| formula | case | theory | remark | result |
|---|---|---|---|---|
| Al(111) + 10.9 O/nm² (adsorbed on the bare surface) | in-plane supercell area: 0.83 nm2 | r2SCAN+rVV10 | from a provisional projection | average back-bond ICOHP to Al before surface modification (bonds that stay intact, surface Al that receives 2 added O) -1.97 eV; post-modification mean ICOHP of surviving Al-Al back bonds at surface Al bonded to 2 added O -1.52 eV |
| AlN(10-10), with one F on each top Al and one H on each top N, after adsorbing 2.2 HF per nm² | in-plane supercell area: 0.93 nm2 | r2SCAN+rVV10 | a rebuilt layer, which a real surface needn't reach; from a provisional projection | average N-Al back-bond ICOHP before surface modification (bonds that stay intact, surface N that receives 1 added H) -5.67 eV; mean ICOHP of remaining nitrogen–aluminum back bonds after the modification at surface N attached to 1 added H -5.54 eV |
| hydroxylated α-Al$_{2}$O$_{3}$(0001) at 15.3 bridging OH per 100 Å² after adsorbing 5.8 HCl per 100 Å² | in-plane supercell area: 1.37 nm2 | r2SCAN+rVV10 | from a provisional projection | average O-Al back-bond ICOHP before surface modification (bonds that stay intact, surface O that receives 1 added H) -5.12 eV; mean ICOHP of remaining oxygen–aluminum back bonds after the modification at surface O attached to 1 added H -3.82 eV |
| initially bare RuAl(110), after adsorbing 4.0 O per nm² | 1.00 nm² cell | r2SCAN+rVV10 | from a provisional projection; r2SCAN+rVV10's magnetism here may be an artefact; this coverage is unstable against its neighbours, or a lower structure was missed | average Ru-Al back-bond ICOHP before surface modification (bonds that stay intact, surface Ru that receives 1 added O) -1.94 eV; mean ICOHP of remaining ruthenium–aluminum back bonds after the modification at surface Ru attached to 1 added O -1.77 eV |